DFT results

HISS predicts that a (110) slab of LaAgCu (~8 Å thick, indexed on the ordered crystal's axes) has a work function of 2.41 eV.
r²SCAN+SOC gives PtAlO4 [I41md] (remark: doubtful: the average over energy may be far from the value at the Fermi level itself, and can even change the other way) a density of states within about 0.4 eV of the Fermi level of 0.416 states/eV per atom.
MACE-MPA-0+D3(BJ) (machine-learned potential) predicts that TiSiC₂(112̄0) surface [P3m1] (film 9.7 angstroms in thickness) has a surface energy of 2.37 J/m2.
r²SCAN predicts that In₄AlAs₃Sb₂(112̄0) surface [R3m] (film 8.7 angstroms in thickness) has an electron affinity of 3.84 eV.
MACE-MPA-0 (machine-learned potential) predicts that CoNiSi [Pnma] has a volume of 10.7 Å³/atom.
r²SCAN predicts that CrIr₄(001) surface [I4/m] (film 9.4 angstroms in thickness) has a net moment of 0.43 μB/atom.
PET-OMat-S (machine-learned potential) gives Fe at the Co position (Fe_Co) in SrCo₂Ga₃ [Cmcm] (site fraction 1/8) (remark: doubtful: it relaxed to a cell whose proportions differ from the given one's by over 8%) a substitution energy of 0.30 eV.
GGA-PBEsol gives BeZnS₂ [Pmn2₁] a mean electronic relative permittivity of 5.752 and a long-wavelength refractive index (mean over directions) of 2.398.